interstitial F in amorphous In-Ga-Zn oxide (In:Ga:Zn = 5:1:6) (at a site where it rests at charge -1 as a fluoride ion, with F bonded to Zn at 1.95 Å, Zn at 1.97 Å, Fermi level at the conduction band minimum, against ½F2) was studied in HSE06 (relaxed in HSE06) (remark: a learned potential made the glass; not checked against measurements; one site in one model; includes a lasting rearrangement of the glass), where its formation energy in charge state -1 equals -2.86 eV.

A Si atom (bonded to 1 O at 1.61 Å, 1 H at 1.70 Å and 2 Si at 2.29 Å; bonded to the added H; 1.0 Å into the Si from the interface) at a regular Si-Si bond with added H (charge +1; 0.1 Å into the Si from the interface) in a stack of SiO2/Si(001) was studied in HSE06 ΔSCF (remark: atoms' shifts narrowly missed their lab check; one small model of the interface; the passivant doesn't stay bonded at the defect; the named bond stays whole, and another breaks; the frozen core made Si's shifts 12% too large in test molecules), where its Si 2p core-level shift relative to the mean binding energy inside defect-free Si equals 1.91 eV.